Simulation summary

Q: What does the study of a defect (r²SCAN+rVV10, against HSE06's band edges) give for interstitial O (O_i) in CdHgSTe (space group R3m, rhombohedral)?
A: The defect's formation energy in mid-gap, under the growth that favours it is 1.60 eV and the interstitial's formation energy in mid-gap, from its element is -0.38 eV.

Q: What does DFT (r2SCAN) give for C16Ta8WZr7 (space group P-1, triclinic)?
A: The shear modulus is 208 GPa and the Young's modulus is 504 GPa.